First-principles data

## the reaction MoO2Cl2* → MoOCl2* + O* on Mo(110) precovered with 3.6 CH3 per nm², 1.12 nm² cell
rev-vdW-DF2 results
ZPE correction to the forward barrier: -0.01 eV